{"compound": "rhodium metal", "space_group": "No. 225", "system": "Cu_Rh + N_i defect complex, supercell of 108 sites, pair distance 2.03 Å, 4 shared host neighbours, N with 5 neighbouring Rh", "method": "DFT-r2SCAN", "d_min(N-Rh) [Å]": 1.97}
{"compound": "tantalum nitride", "space_group": "No. 187", "system": "S_i migration, stable site: S in place of N, N pushed out, fastest path inside the (001) plane, 1 bar partial pressure of S2, dilute, no compound forming", "method": "r2SCAN + harmonic transition-state theory", "remark": "not checked against measurements; the small cell strains the interstitial, raising its energy; the small cell strains the saddle, raising its energy; a lower path may have been missed", "log₁₀[Φ/(atoms m⁻¹ s⁻¹)] at 100 °C": -133.1, "log₁₀[Φ/(atoms m⁻¹ s⁻¹)] at 400 °C": -66.1, "log₁₀[Φ/(atoms m⁻¹ s⁻¹)] at 800 °C": -35.1}
{"compound": "T-phase (P42/nmc) Hf0.5Zr0.5O2 (101) film with 6 layers of metal ions and vacuum on both sides", "system": "(hkl) relative to a 3.6 Å × 3.6 Å × 5.2 Å cell, planes alternately Hf and Zr, adsorbate-free, 2 Lu on Hf sites with 1 V_O per 45 Å² cell, dopants one cation layer below the surface", "method": "one-shot HSE06 on r2SCAN+rVV10 orbitals and geometries", "remark": "not checked against measurements", "solution energy of Lu taking up bixbyite Lu2O3 and giving off monoclinic HfO2 [eV per Lu]": -0.653}
{"compound": "adlayer of atomic F on Al/Cu-terminated θ-CuAl2(101)", "system": "surface cell area 1.41 nm²", "method": "rev-vdW-DF2", "remark": "not checked against measurements", "mean energy of formation per adsorbate from F2(g) at 0.7 per nm² [eV]": -4.26}
{"compound": "o-hafnia", "space_group": "No. 29", "system": "(Ta_Hf + H_i) complex, charge -1, spin 1/2, about C1 symmetry, nucleus: Hf with 7 O at 2.06 to 2.25 Å, 3.67 Å from the atom with the most spin", "method": "DD-PBE0 on HSE06 geometries", "remark": "the electron may be partly the host's own", "local spin population from Voronoi analysis [electrons]": 0.003}
{"compound": "low-density amorphous InGaZnO4 (4.75 g/cm³)", "system": "O atom (neighbours Ga at 1.81 Å (which has 3 O), Ga at 1.91 Å (4 O), In at 2.22 Å (5 O); 3.14 Å from the defect) at an O vacancy (charge +2; the missing O was bonded to 1 In and 1 Ga; nearest metals In at 2.4 Å, Ga at 2.5 Å, In at 3.0 Å, Ga at 3.3 Å and Zn at 3.3 Å), 1 eV broadening applied, energy calibrant: measured ZnO peak", "method": "LAK with a full core hole on r2SCAN geometries", "remark": "such values missed their lab check; a learned potential made the glass; includes a lasting rearrangement of the glass", "X-ray absorption onset E_onset at the O K edge (0.25 Mb criterion) [eV]": 531.75, "intensity-weighted mean energy of the O K-edge absorption (528–548 eV) [eV]": 538.44, "O K-edge NEXAFS peak position (1st of 4) [eV]": 533.9, "O K-edge NEXAFS peak energy (2nd peak out of 4) [eV]": 536.9, "energy of the 3rd of 4 peaks in the O K-edge XAS spectrum [eV]": 538.5, "position of the 4th of 4 absorption peaks at the O K edge [eV]": 547.2}
{"compound": "the aqueous cleavage of the Si-N bond of SiF2-NH in the ring SiF2NH(SiH2NH)3 (a cluster model of silicon nitride) by OH⁻", "system": "3 further explicit waters, etchant at 1 mol/L, associative path", "method": "ωB97M-V/C-PCM//B3LYP-D4", "remark": "this method missed its lab check", "Gibbs energy ΔG of the post-reactive complex relative to the reactants at infinite separation (25 °C) [kJ mol⁻¹]": -74.5}
{"compound": "low-cristobalite SiO2(101) (single-silanol coverage: 4.9 nm⁻²)", "system": "band of the O-H stretch of weakly hydrogen-bonded OH bonded to Si (the higher in wavenumber of 2 such; 2 modes per cell) at the reacting site after the step O-H* + HfCp2Me2 → O-Hf(C5H5)2Me* + CH4, cell area 1.6 nm²", "method": "DFT-PBEsol", "remark": "such values missed their lab check in r2SCAN+rVV10; the product may have lower forms", "mean harmonic wavenumber weighted by IR intensity [cm⁻¹]": 3563}
{"compound": "β-Si3N4(0001) with NH2 and NH coverages of 6.0 and 6.0 nm⁻²", "system": "band of the N-H stretch of hydrogen-bonded NH bonded to two Si (the higher in wavenumber of 2 such; one mode per cell) at the reacting site after the step N-H* + SiHCl3 → N-SiHCl2* + HCl, cell area 1.5 nm²", "method": "r2SCAN+rVV10", "remark": "the product may have lower forms", "mean internuclear distance r of the bonds taking part in the stretch [Å]": 1.025, "Cartesian IFC between the bonded atoms in the bond direction [eV/Å²]": 36.4, "H···N H-bond distance [Å]": 2.14}
{"compound": "α-gallium(III) oxide", "system": "Au_i defect", "method": "r2SCAN with HSE06 band edges", "remark": "a further charge may be stable; a lower state may be missing; a charge may not be stable", "lowest thermodynamically stable charge state [e]": -1}
{"compound": "SiH(GeH3)(OH)-GeH3 + OH⁻ + N(CH3)4⁺ reaction (aqueous, Si-Ge cleavage, SiGe cluster model)", "system": "3 extra explicit H2O, [preassociated etchant] = 1 M, associative mechanism", "method": "r2SCAN-D4/SMD//B3LYP-D4", "remark": "this method missed its lab check; the change with temperature is unreliable; ωB97M-V's barriers for Ge and SiGe are far above those from measured etch rates", "log10(k_Eyring/s⁻¹) per bond at 80 °C with 1 mol/L pre-associated etchant": 4.1}
{"compound": "N2H4 on Ir(211) in the presence of preadsorbed acac (1.6 ligands/nm²)", "system": "1.82 nm² cell, acac: acetylacetonate", "method": "RPBE//rev-vdW-DF2", "remark": "the same calculation in rev-vdW-DF2 missed its lab check on clean surfaces; the layer rearranges into a higher form than its reference, and a lower one may exist; the layer has a lower arrangement that the search missed; the search may have missed a lower arrangement of the layer; the clean surface's cell may differ in width", "change in adsorption energy relative to the clean surface (positive = weaker binding) [eV]": -0.25}
{"compound": "amorphous In-Ga-Zn oxide (In:Ga:Zn = 2:1:3)", "system": "O atom (bonded to 3 In at 2.04 to 2.18 Å), defect-free, quenched sample 3", "method": "DFT-r2SCAN", "remark": "such values missed their lab check; a learned potential made the glass", "¹⁷O quadrupole coupling C_Q (eQV_zz/h) [MHz]": 5.09, "η_Q": 0.58}
{"compound": "ZnO (P63mc) with Mn on 6.25% of the Zn sites (2.6×10²¹ cm⁻³)", "system": "periodic array of neutral dopants, at the undoped r2SCAN lattice, no spin-orbit coupling", "method": "TASK on r2SCAN geometries", "remark": "not checked against measurements; the valence band edge is ill-defined", "mean energy of the majority-spin Mn d level in the valence band above the valence band edge [eV]": -0.17, "bottom of the majority-spin Mn d level in the valence band (above the valence band edge) [eV]": -0.27, "majority-spin Mn d level top in the VB, measured from the VBM [eV]": -0.04, "occupation of the Mn d state in the valence band, majority-spin channel [%]": 100, "share on Mn of the majority-spin Mn d level in the valence band [%]": 54}
{"compound": "Al2O3 on InGa3Zn2O8 (both amorphous)", "system": "O atom (bonded to 1 H at 1.00 Å, 1 Al at 1.74 Å and 1 In at 2.13 Å; bonded to the added H; 2.1 Å into the amorphous InGa3Zn2O8 from the interface) at N on O's site with added H (charge +6; 1.6 Å into the amorphous InGa3Zn2O8 from the interface) in a stack", "method": "r2SCAN ΔSCF on HSE06 geometries", "remark": "atoms' shifts narrowly missed their lab check; one small model of the interface; includes a wider rearrangement of the stack; an unsure alignment", "O 1s CLS vs. the same atom with the defect absent [eV]": 2.50}
{"compound": "ZrO2 in the tetragonal P42/nmc structure with Y replacing 12.5% of the cations, charge-balanced by vacancies on 3.12% of the O sites", "system": "epitaxially strained to the (001) plane of the polar phase at 0% biaxial strain, in its own lowest-energy orientation, single Zr28Y4O62 SQS", "method": "HSE06 on r2SCAN+rVV10 geometries", "remark": "not checked against measurements; the tetragonal cell is distorted, and is tetragonal only on average", "calculated band gap E_g (counting any defect levels) [eV]": 5.51}
{"compound": "zinc-blende ZnS(110) slab bearing two intact H2S, one SH and one H for every three surface Zn atoms", "system": "band of the S-H stretch of weakly hydrogen-bonded SH2 bonded to Zn (the 2nd highest in wavenumber of 3 such; one mode per cell) at the reacting site before the step S-H* + SiMe3(NMe2) → S-SiMe3* + HNMe2, cell area 1.2 nm²", "method": "DFT-PBEsol", "remark": "not checked against measurements; rough, from few k-points", "absolute IR intensity A per cell (E ∥ surface, both directions summed) [km/mol]": 1400}
{"compound": "As vacancy near the interface of Al2O3 on cation-terminated In0.5Ga0.5As(001)", "system": "IF 1, upper cation-terminated (001) In0.5Ga0.5As face against Al2O3, depth 4.9 Å in In0.5Ga0.5As, NN: 2 Ga, 2 In", "method": "DFT-HSE06", "remark": "one site in one model", "net spin polarization N↑ − N↓ in charge state +3 [μB]": 0.00, "shortest In···In separation across the vacancy, charge state +3 [Å]": 4.95}
{"compound": "subsurface N_i in Ti(0001)", "system": "areal nitrogen concentration 1.9 nm⁻², lowest-energy configuration with the atom 2.15–4.3 Å below the surface", "method": "rev-vdW-DF2", "remark": "magnetic, but relaxed without spin", "vibrational wavenumber of N in the frozen host (lowest of its three modes) [cm⁻¹]": 529, "N vibrational frequency (second highest of three modes, frozen lattice) [cm⁻¹]": 532, "highest of three vibrational eigenfrequencies with only the N atom free to move [cm⁻¹]": 555}
{"compound": "reaction Ru(hfac)2(CO)2(g) + 18 H2O(g) → Ru(s) + 12 CO2(g) + 13 H2(g) + 12 HF(g)", "system": "hfac: hexafluoroacetylacetonate", "method": "RPBE//rev-vdW-DF2", "remark": "this method missed its lab check, putting depositions too far uphill", "ΔE_elec of reaction [eV]": -2.50, "Δ_rG at 200 °C, p_i = 1 bar for every gas [eV]": -16.37, "Δ_rG at 300 °C, p_i = 1 bar for every gas [eV]": -18.67, "Δ_rG at 400 °C, p_i = 1 bar for every gas [eV]": -21.00}
{"compound": "α-In2Se3-type monolayer Al2SeTe2 (Se-Al-Te-Al-Te, bottom to top)", "system": "the polar form is the one with its fourfold metal below, in a form with sixfold metals and the middle anion off-centre, on its own relaxed lattice", "method": "DFT-PBEsol", "remark": "not checked against measurements; rough, as the gap is nearly or fully closed; the gap closes away from the polar form, so it's sensitive to the k-mesh", "total-energy difference E − E(polar) [meV per 5-atom cell]": -26.51}
{"compound": "a shorted capacitor of polar (Pca21) HfO2 (001) between Ti-ended TiN(111) electrodes", "system": "8 cation planes thick, rock-salt TiN strained to fit the film, abrupt single-domain model, polarization counted from cubic fluorite, with 1/2 O removed for each outermost cation at its top interface, at the top electrode", "method": "r2SCAN+rVV10", "remark": "this method missed its lab check; includes any change in the interface's bonding", "effective screening length λ [Å]": 0.079}
{"compound": "corundum (aluminum oxide)", "system": "(C_O + Si_Al) complex, charge +2, spin 1/2, about C1 symmetry, nucleus: O with 1 Si at 1.78 Å and 3 Al at 1.86 to 2.13 Å, 2.63 Å from the atom with the most spin", "method": "DFT-HSE06", "remark": "the sign means little, as η is near 1", "¹⁷O quadrupolar coupling constant C_Q [MHz]": 3.53, "quadrupolar asymmetry parameter η_Q": 0.93}
{"compound": "In-Ga-Zn oxide (amorphous, 2:3:1 metal atomic ratio)", "system": "H atom (neighbours Ga at 1.52 Å (which has 3 O), In at 2.14 Å (5 O); nearest O at 2.40 and 2.44 Å; H at 2.24 Å) at an O vacancy holding two H (charge 0; as two H on metals; the missing O was bonded to 2 In and 2 Ga; nearest metals Ga at 2.2 Å, In at 2.3 Å, In at 2.4 Å, Ga at 2.5 Å and In at 3.4 Å)", "method": "HSE06 on r2SCAN geometries", "remark": "such values missed their lab check, which had only other elements; a learned potential made the glass", "nuclear quadrupole coupling constant C_Q of ²H [MHz]": 0.109, "η_Q": 0.06}
{"compound": "iridium monosilicide", "space_group": "No. 62", "system": "Br bound to the Ir vacancy, Br coordination: 6 Si + 1 Ir, vacancy E_f included, Br ref.: HBr with H2 evolved, Ir ref.: pure element", "method": "DFT-r2SCAN", "remark": "not checked against measurements", "dissolution energy neglecting zero-point vibrations [eV]": 4.80, "E_sol (with ZPE) [eV]": 4.81}
{"compound": "gas-phase protolysis TiCpCl3 + N2H4 → Ti(NH2NH)Cl3 + CpH", "method": "r2SCAN-D4//ωB97X-D3(BJ)", "remark": "the same calculation in ωB97M-V missed its lab check on transition metals' reaction enthalpies", "Δ_rH(298 K) [kJ mol⁻¹]": 21.9}
{"compound": "rearranged form of bare C54-TiSi2(001), after adsorbing 30.6 F per nm²", "system": "removal of one surface atom as SiF4(g), 1.57 nm² cell", "method": "rev-vdW-DF2//r2SCAN+rVV10", "remark": "not checked against measurements; a rebuilt layer, which a real surface needn't reach; an upper bound", "removal energy of the most easily removed site found, with surface species providing any ligands [eV]": 0.21}
{"compound": "Cl-terminated Si(111) (initially one Cl per surface Si) with 5.2 Cl atoms per nm² replaced by F", "system": "recoil ejection of SiF from the surface, single trajectory, recoil energy 7.684 eV, whole SiF group kicked along the outward surface normal, 3 Si–Si bonds to the surface, group's Si atom 2.06 Å below the topmost atom, 1.15 nm² cell, 0 K", "method": "r2SCAN molecular dynamics", "potential energy change at 113.58 fs [eV]": 6.34}
{"compound": "a free-standing (001) film of 6 cation layers cut from polar orthorhombic (Pca21) ZrO2", "system": "polar axis c, 1×2 cell, with 2 × (OH⁻ added on the positive face and H⁺ added on the negative face), doped with 2 Sm for Zr and 1 O vacancy per 53 Å² cell, dopants in the outermost cation layer at the polarization's positive face", "method": "r2SCAN+rVV10", "remark": "this method missed its lab check; includes a lasting rearrangement of the host; the doped film is only metastable with the dopants in the middle; includes a rearrangement of a face with the dopants in the middle", "Sm segregation energy relative to the central layer of the film, negative for favorable segregation [eV per Sm]": -0.411}
{"compound": "bare CoSi2(111), ending in a Si-Co-Si trilayer", "system": "ordered monolayer of the phosphonic acid C12H27O3P (R-PO(OH)2 → RPO3H* + ½ H2, R = dodecyl)", "method": "optB88-vdW on rev-vdW-DF2 geometries", "remark": "this kind of calculation missed its lab check; at one density or more, a proton has passed between the heads, so the equation gives their average form; at one density or more, includes a rearrangement of the surface", "coverage Γ with the lowest energy per adsorbed molecule (3.28 or 4.1) [molecules/nm²]": 3.28}
{"compound": "In-Ga-Zn oxide (amorphous, 5:1:6 metal atomic ratio)", "system": "H atom (of a hydroxyl; nearest O at 0.984 and 1.92 Å; its O has Zn at 2.01 Å (which has 4 O), In at 2.21 Å (6 O), In at 2.22 Å (6 O)) at interstitial H (charge +1; as a hydroxyl; nearest metals Zn at 2.4 Å, Ga at 2.5 Å, In at 2.7 Å, In at 2.7 Å and In at 3.0 Å)", "method": "HSE06 on r2SCAN geometries", "remark": "such values missed their lab check, which had only other elements; a learned potential made the glass; includes a lasting rearrangement of the glass", "nuclear quadrupole coupling constant C_Q of ²H [MHz]": 0.239, "η_Q": 0.02}
{"compound": "surface reaction SiHCl3* → SiHCl2* + Cl* on NiSi (111), Ni/Si-terminated, carrying 1.9 EtCp per nm² beforehand", "system": "surface cell area 1.54 nm²", "method": "r2SCAN+rVV10//rev-vdW-DF2", "remark": "the same calculation in rev-vdW-DF2 missed its lab check on clean surfaces' barriers; the layer rearranges into a higher form than its reference, and a lower one may exist; the clean surface was searched harder than the layer; the clean surface's cell may differ in width", "change in transition-state energy from the clean surface, with both energies relative to the gas [eV]": 0.28}